formula & system & method & remark & log10 P (P in mol m⁻¹ s⁻¹ Pa⁻¹, dilute gas, 25 °C, median of 5 cells) \\
\hline
GeSe2 (amorphous) & one HCl molecule & transition-state theory on rev-vdW-DF2 on r²SCAN+rVV10 geometries & not checked against measurements; a learned potential made the glass; may hold only below about 10^4 Pa; uncertain by an order of magnitude or more; a real film may be far more permeable; in some cells the gas only turns or shifts at the saddle, or the barrier is only a lower bound for its path, or a lower path may be missing, or the top is approximate, as no saddle converged, or one of the path's saddles is unconfirmed, so the barrier may be too low & -24.2 \\